Simulation summary

Formula, Case, Functional, Mean Bader charge of Er [e], Mean Bader charge of Hf [e], Mean Bader charge of Zr [e], Mean Bader charge of O [e]
polar orthorhombic (Pca21) Hf0.5Zr0.5O2 with Er on 6.25% of the cation sites and compensating vacancies on 1.56% of the O sites, "clamped to the polar phase's (111) plane at 0% biaxial strain, in its own lowest orientation, one quasi-random Hf15Zr15Er2O63 cell", r²SCAN+rVV10, 2.20, 2.73, 2.69, -1.36